[mBEEF] BaCa3SbTe2Cl (Immm) (remark: doubtful: the cell and its end members may not have kept one structure): excess enthalpy over a mechanical mixture of I4/mmm Ba4SbTe2Cl and I4/mmm Ca4SbTe2Cl = 28.45 meV per atom